r²SCAN+U predicts that Tl3UF8 (I4/mmm, #139) has an effective density of valence states at 300 K of 2.2e+20 per cm³, a distance to the next valence band of its spin of 0.89 eV and a distance to the valence top of the other spin of 0.92 eV.
r²SCAN+U gives Ca3Mo2Si4O14 (C2/c) an effective density of valence states at 300 K of 5.6e+20 per cm³, a distance to the next valence band of its spin of 0.05 eV and a distance to the valence top of the other spin of 0.40 eV.